| formula | space group | experiment | method | result |
|---|---|---|---|---|
| Fr₂CoO₃ | C2/m | - | r2SCAN+U | density 6.50 g/cm³; energy above competing phases 20 meV/atom |
| RbCoAlAs₂ | P4₂/mmc | - | r2SCAN+rVV10 | density 4.62 g/cm³; energy above competing phases 74 meV/atom; cohesive energy 3.61 eV/atom |
| Ti₂CCl₂ | P3̄m1 | - | r2SCAN+rVV10 | density 3.85 g/cm³; energy above competing phases -108 meV/atom; cohesive energy 5.70 eV/atom; states at Fermi level 0.31 per eV per atom |
| Cr₂V₃O₆ | C2/m | - | r2SCAN+U | energy of formation -2.1 eV/atom |
| HfZrO4 | P21/m | - | DFT-HSE06 | calculated band gap 4.7 eV |
| KPtBe₂ | R3̄m | - | r2SCAN+rVV10 | density 5.36 g/cm³; energy above competing phases 202 meV/atom; cohesive energy 3.97 eV/atom; states at Fermi level 0.36 per eV per atom |
| Y4MnFe3O12 | P21/c | - | DFT-HSE06 | largest atomic moment 3.97 μB; magnetisation 0.00 T; lead of parallel spins over the best other order -232 meV per magnetic atom |
| Ba2CrUO6 | Fm-3m | - | r2SCAN+U | volume 14 Å³/atom |
| TlCuFe₂S₄ | P4₁22 | - | r2SCAN+rVV10 | net moment 0.0 μB/atom |
| iron(II,III) oxide | P2₁/m | Fe3O4 (magnetite, Fd-3m): density = 5 g/cm³ (specific gravity of mineral) | r2SCAN+U | density 4.98 g/cm³; energy above competing phases 40 meV/atom |
| KEu₂TaO₅ | Immm | - | DFT-PBE | energy of formation -2.8 eV/atom |
| Fe₄Mo₂O₁₃ | R3̄ | - | DFT-r2SCAN | energy of formation -1.7 eV/atom |